First-principles data

1. As4S3Te3 (Cm): LDA (remark: doubtful: it includes the strain energy of another functional's geometry) energy of formation -0.10 eV per atom
2. TaCdI4 (C2/m): rev-vdW-DF2 (remark: doubtful: the cells may be in different spin or electronic states, so their differences needn't come from the stated change) energy of formation -0.53 eV per atom
3. C12H18Cd2Cl4N6Se2 (P-1): PET-OMAD-S+D3(BJ) (machine-learned potential) energy of formation -0.24 eV per atom
4. TiCoPtZn (I-4m2): LDA (remark: doubtful: it includes the strain energy of another functional's geometry) energy of formation -0.58 eV per atom
5. ZnPbO3 (R32), ordering with R32 symmetry, 57% of pairs unlike: MACE-MPA-0 (machine-learned potential) energy of formation -1.20 eV per atom
6. CoAu3Al4 (P-3m1): HSE energy of formation -0.22 eV per atom
7. Ta2Mn3Co (R-3m): OFR2 (remark: doubtful: it includes the strain energy of another functional's geometry) energy of formation -0.23 eV per atom
8. B2Al5As4Sb3 (R3m): r²SCAN energy of formation -0.11 eV per atom